Calculated properties

Q: What does HSE06@PBE give for trigonal GaAl2As3 (space group #156) (using the GaAl2P3 cell parameters)?
A: The computed band gap is 1.83 eV.

Task: estimate the DFT-PBEsol result for rhombohedral VMn2GaO6 (space group #146) ((0001) biaxial strain, ε∥ = +1.6%, ε⊥ = 0).
Answer: computed band gap 0.00 eV

Q: What does evGW0@r2SCAN give for hexagonal W2MoSe6 (space group #187) ((0001) biaxial strain, ε∥ = +1.5%, ε⊥ = 0)?
A: The computed band gap is 1.47 eV.

Task: estimate the hybrid DFT (HSE06) result for hexagonal ScI3 (space group #176) (remark: doubtful: it relaxed to a cell whose proportions differ from the given one's by over 8%).
Answer: computed band gap 2.78 eV

Q: What does DFT-PBEsol give for Ca3Hf2S7 (space group I4/mmm) (remark: doubtful: the gap is so narrow that the bands may be crossed or inverted)?
A: The computed band gap is 0.09 eV.

Q: What does DFT (r2SCAN) give for Pt3O8 (space group R-3) (+1% biaxial strain in the (0001) plane)?
A: The computed band gap is 0.00 eV.

Q: What does DFT (LDA) give for orthorhombic TaWMo4CuIr (space group #25)?
A: The computed band gap is 0.00 eV.

Q: What does hybrid DFT (HSE06) give for rhombohedral perovskite BiAlO3 (-2.4% uniaxial strain parallel to [11-20])?
A: The computed band gap is 4.03 eV.

Task: estimate the rev-vdW-DF2 result for As2Te5 (space group C2/m).
Answer: computed band gap 0.00 eV

Q: What does HSE12s give for orthorhombic HfSiO4 (space group #65)?
A: The computed band gap is 3.83 eV.
Experimentally, HfSiO4 (amorphous) has a band gap of 6.0 eV.

Q: What does hybrid DFT (HSE06) give for Sc3GeN (space group Pm-3m)?
A: The computed band gap is 0.00 eV.

Q: What does rev-vdW-DF2 give for Sb2OS2 (space group C2/m)?
A: The computed band gap is 1.14 eV.

Q: What does HSE06+D3 give for triclinic C16H8F4I2N2O2 (space group #2)?
A: The computed band gap is 2.79 eV.

Q: What does hybrid DFT (HSE06) give for trigonal HgMg2S2Te (space group #156) (uniaxial [0001] strain of +1%, laterally clamped)?
A: The computed band gap is 0.36 eV.

Q: What does hybrid DFT (HSE06) give for orthorhombic Pb3MgHg2Te6 (space group #65) (P = 4 GPa)?
A: The computed band gap is 0.00 eV.

Task: estimate the B3LYP result for orthorhombic Ba2LaAcO4Br2 (space group #38) (using the Ba2LaAcO4I2 cell parameters).
Answer: computed band gap 4.64 eV

Task: estimate the GLLB-SC result for monoclinic AgNCO (space group #11) (P = 4.5 GPa).
Answer: computed band gap 4.78 eV

Task: estimate the hybrid DFT (HSE06) result for rhombohedral ordered Hg0.5Cd0.5S0.5Te0.5 (space group #160) (+1% biaxial strain parallel to (0001)).
Answer: computed band gap 0.00 eV

Q: What does GLLB-SC give for monoclinic Ga2AlP3 (space group #8) (P = 2 GPa)?
A: The computed band gap is 2.45 eV.

Task: estimate the DFT-PBEsol result for hexagonal Cu6AuSn (space group #187).
Answer: computed band gap 0.00 eV

Task: estimate the rVV10 result for monoclinic C12H16CdN2O8 (space group #12) (P = 1.5 GPa).
Answer: computed band gap 3.13 eV

Task: estimate the DFT-PBEsol result for orthorhombic ordered Ga0.6Al0.4P0.8Sb0.2 (space group #44) (+1.5% biaxial strain parallel to (001)).
Answer: computed band gap 0.67 eV

Q: What does hybrid DFT (HSE06) give for tetragonal MnNi2Mg3 (space group #123) (remark: not the ground state; doubtful: it relaxed to a cell whose proportions differ from the given one's by over 8%)?
A: The computed band gap is 0.00 eV.

Q: What does HSE12s+SOC give for C6H8Cl2N2Ni (space group P2/c)?
A: The computed band gap is 4.32 eV.